With HSE, we obtain for a pair made of a N-on-O substitution and a Sc-on-Hf substitution in monoclinic HfO$_{2}$ (charge -1, spin 1/2, on the O site with 4 Hf at a mean 2.20 Å, about C1 symmetry, nucleus: Hf with 6 O at 2.03 to 2.29 Å and 1 N at 2.13 Å, 2.13 Å from the atom with the most spin) (remark: this charge is never the stable one) a local spin population from Voronoi analysis of -0.005 electrons and a d-orbital spin population in the atom's PAW sphere of -0.005 electrons.